Computed values

compound & symmetry & system & functional & theoretical band gap Eg [eV] & experimental value \\
\hline
CaRuBN & P4/nmm, No. 129 & - & r2SCAN meta-GGA & 0.00 & - \\
ScRhCu2 & I4/mmm & (100) surface, 5.5 Å film & GGA-PBEsol & 0.00 & - \\
Mg3Hf2 (11-20) surface & R-3m, No. 166 & 7.9 Å thick layer & r2SCAN meta-GGA & 0.00 & - \\
PdNi4 & - & film with its surfaces parallel to the (100) planes, ~7 Å thick ({211} of the parent cubic lattice), outermost Ni replaced by Fe & WC & 0.00 & - \\
rock-salt CaSe & Fm-3m & - & HSE06 hybrid DFT & 3.04 & band gap = 3.85 eV (NaCl type, single crystal, 2 K, indirect, X conduction band to Gamma valence band) \\
Co8N (1 1 1) surface & Fm-3m, No. 225 & 4.1 Å thick layer & GGA-PBEsol & 0.00 & - \\
Ga4NP2Sb (11-20) surface & P3m1, No. 156 & 5.7 Å thick layer & BLYP & 0.73 & - \\
Y2Pd2Cu3 (1 0 0) surface & C2/m, No. 12 & 8.9 Å thick layer & DFT-LDA & 0.00 & - \\
K2CdSiTe4 & I-42m & (100) surface, 12.7 Å film & HSE06 hybrid DFT & 2.16 & - \\
Hf3Zr4Sc5Co2Bi4 & Amm2, No. 38 & - & HSE06 hybrid DFT & 0.00 & - \\
BaInGe (11-20) surface & P3m1, No. 156 & 4.6 Å thick layer & HSE06 hybrid DFT & 0.00 & - \\
PtCu2 & I41/amd & (001) surface, 11.1 Å film & r2SCAN meta-GGA & 0.00 & - \\
RuIr (0 0 1) surface & Pmma, No. 51 & 18.8 Å thick layer & HSE06 hybrid DFT & 0.00 & - \\
Fe4Pd4Ni5 & - & film with its surfaces parallel to the (100) planes, thickness t ≈ 9 Å (ordered-cell indices), Pt substitution at the outermost Fe sites & HISS & 0.00 & - \\
Sc2TaB2 & C2/c, No. 15 & - & r2SCAN+D3(BJ)-ATM & 0.00 & - \\
CdHgSe2 & Cm & - & HSEsol & 0.54 & - \\
Cu5Ge & Cmmm, No. 65 & - & HISS & 0.00 & - \\
Au2Cu3 & R-3m & (0001) surface, 3.6 Å film & r2SCAN meta-GGA & 0.00 & - \\
MnRuCoSi (1 1 0) surface & F-43m, No. 216 & 6.1 Å thick layer & PBEsol+DMFT & 0.00 & - \\
MnFePtNi3 (1 1 0) surface & P4mm, No. 99 & 5.6 Å thick layer & HSE06 hybrid DFT & 0.00 & - \\
FeCo2 & P-3m1 & (10-10) surface, 10.2 Å film & HSE06 hybrid DFT & 0.00 & - \\
TaMoO4 & I41md & - & MS0 & 0.00 & - \\
Mg4YPt2 (0 0 1) surface & P42/mnm, No. 136 & 4.4 Å thick layer & vdW-DF & 0.00 & - \\
Nb2Al3 (0 0 1) surface & C2/m, No. 12 & 14.3 Å thick layer & GGA-PBEsol & 0.00 & - \\